Calculated properties

| Compound | Symmetry | Case | Theory | Remark | Result |
|---|---|---|---|---|---|
| InGaZnO4 (amorphous, 6.9 surface OH per nm²) | - | O atom (bonded to H and C, and to Ga of the surface; donating an H bond to O) of intact adsorbed MeOH, coverage 0.86 per nm² | r2SCAN ΔSCF on r2SCAN+rVV10 geometries | not checked against measurements; one small patch, and a learned potential made the glass; the surface is metastable, as it has a lower form; at best metastable, as a reacted form is lower | O 1s core-level shift relative to O bonded to H and C in gas-phase methanol -0.88 eV; initial-state part of the O 1s shift (relative to O bonded to H and C in gaseous MeOH) 1.16 eV; final-state (screening) part of the O 1s shift (relative to O bonded to H and C in gaseous MeOH) -2.04 eV |
| monoclinic HfO2 | P21/c | vacancy of Hf next to interstitial H, charge -3, atom: O with 3 Hf at 2.03 to 2.15 Å, 2.4 Å from the defect | HSE06 ΔSCF on r2SCAN geometries | such values missed their lab check | ΔE_B(O 1s) relative to the same site in the perfect lattice -1.43 eV; ΔE_B(O 1s) relative to the perfect-crystal O site average -1.17 eV |
| atomistic model 2 of SiO2 on the (110) surface of silicon | - | O atom (bonded to 2 Si at 1.61 to 1.62 Å with an angle of 120°; 3.3 Å from the defect's centre; 0.5 Å into the amorphous SiO2 from the interface) at a Si dangling bond (backed by three Si, a centre of the Pb family) (charge -1; 1.8 Å into the Si from the interface) in a stack | r2SCAN ΔSCF on HSE06 geometries | atoms' shifts narrowly missed their lab check; one small model of the interface | O 1s XPS peak shift toward higher binding energy from the average position inside the amorphous SiO2 before the defect is introduced -1.64 eV |
| amorphous Ga-Zn-O with Ga:Zn = 2:1 | - | O atom (neighbours Ga at 1.86 Å (which has 4 O), Ga at 1.90 Å (5 O), Ga at 2.04 Å (5 O); 3.81 Å from the defect) at an O vacancy (charge 0; the missing O was bonded to 3 Ga; nearest metals Ga at 1.4 Å, Ga at 1.6 Å, Ga at 2.3 Å, Zn at 3.2 Å and Ga at 3.3 Å) | r2SCAN ΔSCF | not checked against measurements; a learned potential made the glass | O 1s XPS binding energy shift vs. the mean over O atoms in the defect-free film -0.10 eV |
| corundum (Al2O3) | - | interstitial Mo atom, charge 0, atom: O with 4 Al at 1.85 to 2.16 Å and 1 Mo at 2.19 Å, 2.2 Å from the defect | HSE06 ΔSCF on r2SCAN geometries | such values missed their lab check | O 1s core-level shift relative to the perfect crystal -0.32 eV |
| SiO2 on Si0.75Ge0.25(110) biaxially strained to the Si lattice constant | - | O atom (bonded to 2 Si at 1.60 to 1.61 Å with an angle of 166°; 2.5 Å from the defect's centre; 0.4 Å into the amorphous SiO2 from the interface) at interstitial O (charge 0; 0.3 Å into the Si0.75Ge0.25 from the interface) in a stack | PBEsol ΔSCF on HSE06 geometries | atoms' shifts narrowly missed their lab check; one small model of the interface | O 1s XPS peak shift toward higher binding energy from the average position inside the amorphous SiO2 before the defect is introduced -0.80 eV; initial-state contribution to the O 1s core-level shift relative to the mean line position inside defect-free amorphous SiO2 0.03 eV; screening contribution to the O 1s binding-energy shift with respect to the average inside the a-SiO2 without the defect -0.83 eV |
| amorphous In-Ga-Zn-O (In:Ga:Zn = 4:2:3) | - | O atom (neighbours Ga at 1.81 Å (which has 4 O), Ga at 1.85 Å (4 O), Zn at 2.13 Å (4 O), In at 2.35 Å (6 O); 3.1 Å from the defect) at an O vacancy (charge +2; the missing O was bonded to 1 In, 1 Ga and 2 Zn; nearest metals Zn at 2.3 Å, Zn at 2.3 Å, Ga at 2.9 Å, Ga at 3.2 Å and In at 3.7 Å) | r2SCAN ΔSCF | not checked against measurements; a learned potential made the glass; includes a lasting rearrangement of the glass; without the cell's charged background, about 0.2 eV higher per unit of positive charge | O 1s XPS binding energy shift vs. the mean over O atoms in the defect-free film 1.24 eV |
| (0001) face of beta-Si3N4 bearing 6.0 NH2 and 6.0 NH species per square nanometre | - | O atom (in C10H14IrO4; bonded to C and Ir; one of 4 alike) of the adsorbed product of the step N-H* + Ir(acac)3 → N-Ir(acac)2* + Hacac, coverage 0.67 per nm² | r2SCAN ΔSCF on r2SCAN+rVV10 geometries | not checked against measurements; the product may have lower forms; less sure, as electrons probably drifted into a level that the hole pulls down | core-level O 1s binding-energy shift (relative to O bonded to C and Ir in gaseous Ir(acac)3) -0.94 eV; final-state (screening) part of the O 1s shift (relative to O bonded to C and Ir in gaseous Ir(acac)3) -0.87 eV |